{"compound": "Si3GeO8", "space_group": "P1", "method": "r²SCAN+rVV10", "remark": "doubtful: it includes the strain energy of another functional's geometry", "enthalpy of mixing ΔH_mix from the Ama2 end members GeO2 and SiO2 [meV/atom]": 6.538}